DFT results

The N–vacancy complex (Nᵢ–V_{Al}) in Al₂Y (Fd3̄m) was studied in r2SCAN (remark: not checked against measurements), where its E_f − E_f,min for N sites, Al-rich limit bounded by zero native defect formation energy equals 2.27 eV, its E_f − E_f,min for N sites, Y-rich limit bounded by zero native defect formation energy equals 0.93 eV and its formation energy above that of the most favorable N site, for chemical potentials at the middle of their allowed range equals 1.60 eV.
The N–vacancy complex (Nᵢ–V_{Ru}) in ruthenium (P6₃/mmc) was studied in r2SCAN (remark: not checked against measurements), where its formation energy relative to the most stable N site equals 1.52 eV.
Within r2SCAN, N at a vacancy of Ni near Ni on Al's site in nickel monoaluminide (Pm3̄m) (remark: not checked against measurements) is found to have an E_f − E_f,min for N sites, Ni-rich limit bounded by zero native defect formation energy of 0.00 eV, an E_f − E_f,min for N sites, Al-rich limit bounded by zero native defect formation energy of 2.01 eV and a formation energy above that of the most favorable N site, for chemical potentials at the middle of their allowed range of 0.99 eV.
Interstitial N next to a vacancy of Si in OsSi (Pm-3m) was studied in PBEsol (remark: not checked against measurements), where its E_f − E_f,min for N sites, Os-rich limit bounded by zero native defect formation energy equals 0.00 eV, its E_f − E_f,min for N sites, Si-rich limit bounded by zero native defect formation energy equals 2.26 eV and its formation energy above that of the most favorable N site, for chemical potentials at the middle of their allowed range equals 0.00 eV.